Simulation summary

compound; space group; method; B0 [GPa]
MoCoSi; P4/nmm; PET-OMat-S (machine-learned potential); 232
rhombohedral H4GeNCl3; R3; rev-vdW-DF2; 11